Calculated properties

| Compound | Symmetry | Case | Theory | Result |
|---|---|---|---|---|
| Sc3Co2Zn | P4/mmm | - | PBEsol+SOC | net moment 0.00 μB per atom |
| CuAg5 | Cmmm | biaxially strained by -3% in the (001) plane | EAM (force field) | energy relative to the unstrained cell 10.42 meV/atom; mean in-plane stress, positive in tension -4.072 GPa |
| RbPbBi | P63mc | on the lattice of RbSnBi | HSE06 hybrid DFT | computed band gap 0.30 eV |
| Ta2Mo3C2N3 | P3m1 | - | r2SCAN meta-GGA | energy of formation -0.66 eV per atom |